Simulation summary

pristine β-Si3N4(0001), surface Si atom (bonded to 3 N, and to C of the adsorbate; 0.2 Å below the adsorbate-free surface's top heavy atom) beside reacted SiH(NMe2)3 (split into C6H18N3Si (on N and Si) and H (on N)), surface concentration Γ = 0.67 nm⁻² / r2SCAN+rVV10 (remark: the surface is metastable, as it has a lower form; other products may be lower) / shortest Si–N bond length 1.62 Å / longest Si–N bond length 1.85 Å / distance from surface Si to the bonded C atom of the adsorbate 1.88 Å